DFT results

Within r²SCAN, tetragonal SrMgSi<sub>2</sub>P<sub>4</sub> (I-4, #82) is found to have a hole mass (in the ab plane) of 1.4 m_e and a hole mass (along c) of 0.46 m_e.

Within r²SCAN, orthorhombic LiCuUS<sub>3</sub> (Cmcm, #63) is found to have a hole mass (along c) of 4.1 m_e, a hole mass (along a) of 6.8 m_e and a hole mass (along b) of 23 m_e.

rhombohedral HgGa<sub>2</sub>Se<sub>2</sub> (R-3m, #166) was studied in r2SCAN+rVV10, where its hole mass (in the ab plane) equals 2.6 m_e and its hole mass (along c) equals 0.13 m_e.

monoclinic C<sub>12</sub>H<sub>12</sub>CdI<sub>2</sub>N<sub>2</sub> (C2/c, #15) was studied in r2SCAN+rVV10, where its hole mass (along b) equals 0.79 m_e and its hole mass (along [101]) equals 10 m_e.

Within r2SCAN+rVV10, monoclinic K<sub>2</sub>B<sub>2</sub>Se<sub>7</sub> (C2/c, #15) is found to have a hole mass (at 9° from c) of 1.0 m_e, a hole mass (along b) of 1.6 m_e and a hole mass (at 9° from the normal to the bc plane) of 6.4 m_e.

orthorhombic KGdCoO<sub>3</sub> (Cmcm, #63) was studied in r2SCAN+U, where its hole mass (along a) equals 1.3 m_e and its hole mass (along c) equals 1.4 m_e.

Within r2SCAN+U+rVV10, ordered TiI1.5Cl1.5 (No. 6) is found to have a hole mass (along b) of 1.3 m_e and a hole mass (at 5° from the normal to the ab plane) of 28 m_e.

Within r²SCAN, CaAl4Si2O10(OH)2 (Cc) is found to have a hole mass (along a) of 9.7 m_e and a hole mass (along b) of 13 m_e.